[r²SCAN] BaHo2O5Zn [Pnma]: electron effective mass = 0.95 m0
[r²SCAN] MgRu6P4 [P-6m2]: mean atoms-in-molecules (AIM) charge on Mg = 1.66 e, mean atoms-in-molecules (AIM) charge on Ru = -0.02 e, mean atoms-in-molecules (AIM) charge on P = -0.38 e
[r²SCAN shifted to the HSE06 gap] alpha-B3GdO6: static refractive index n(0) = 1.69, high-frequency relative permittivity = 2.85, index of refraction n for 589 nm light = 1.70, long-wavelength Δn = 0.062, double refraction for 589 nm light = 0.064, νd = 94
[r²SCAN] Ag6AuF12 [P-1]: formation enthalpy = -1.2 eV per atom
[r²SCAN] Ga4Pt3SnSr2 [P-4m2], Sn-119 Mossbauer data: δ(Sn) relative to CaSnO3 or SnO2 = 1.91 mm/s, ΔEQ(Sn) = 1.20 mm/s, EFG Vzz (Sn) = -14.4 ×10²¹ V/m², asymmetry parameter of the electric field gradient at Sn = 0.00
[r²SCAN] Co3Ir [Pmm2]: interband part of Im ε(ω) at a photon energy of 0.5 eV = 59, interband part of Im ε(ω) at a photon energy of 0.75 eV = 41, interband part of Im ε(ω) at a photon energy of 1 eV = 36, interband part of Im ε(ω) at a photon energy of 1.25 eV = 38, interband part of Im ε(ω) at a photon energy of 1.5 eV = 50, interband part of Im ε(ω) at a photon energy of 2 eV = 35
[r²SCAN] In2Sn [C2/m], Sn-119 Mossbauer data: δ(Sn) relative to CaSnO3 or SnO2 = 2.53 mm/s, ΔEQ(Sn) = 0.46 mm/s, EFG Vzz (Sn) = -5.37 ×10²¹ V/m², asymmetry parameter of the electric field gradient at Sn = 0.51
[r²SCAN] pyrite-type PbO2 [Pa-3]: real permittivity ε′ at 633 nm = 6.4, Im(ε) at 633 nm = 2.7